Q: What does r2SCAN on HSE06 geometries give for the Si-vacancy pair (Si_N–V_N) in β-trisilicon tetranitride (charge -1, spin 1/2, on the N site with 3 Si at a mean 1.74 Å and the N site with 3 Si at a mean 1.74 Å, about C1 symmetry, nucleus: N with 3 Si at 1.73 to 1.74 Å, 6.03 Å from the atom with the most spin) (remark: this charge is never the stable one)?
A: The ¹⁴N NQCC is -2.51 MHz and the local spin population from Voronoi analysis is 0.017 electrons.